First-principles data

PBE perturbation theory for the electronic part and Born charges, with r2SCAN-D4 force constants run on LAU-type SiO2 with 0 S bridges finished: εs = 3.22
PBE perturbation theory for the electronic part and Born charges, with r2SCAN-D4 force constants run on CHA-SiO2 (10 CF2 bridges) finished: εs = 3.28